First-principles data

cubic GaP, Cd-Mg pair (Cd_Ga–Mg_Ga), q = -1, S = 1/2, approximate Cs symmetry / HSE06 / net spin on all the Cd atoms 0.04 electrons / net spin on all the Ga atoms 0.04 electrons / net spin on all the Mg atoms 0.03 electrons / net spin on all the P atoms 0.89 electrons
H-passivated Si(001)-2×1, reaction GeH3SiH3(g) + H* → GeH3* + SiH4(g) (exchange with a surface group; the molecule's Ge atom gives one of its own H atoms to the leaving group, and takes the surface's) at a surface Si atom, periodic cell with a 2.36 nm² cross section / HSE06-D3(BJ)//r²SCAN+rVV10 with a ωB97M-V cluster correction (remark: not checked against measurements) / activation barrier (from the adsorbed state) 1.71 eV / transition-state energy (relative to the separated reactants) 1.21 eV / reverse barrier (from the adsorbed products) 1.80 eV / overall barrier (largest rise from any state to a later one, desorption included) 1.71 eV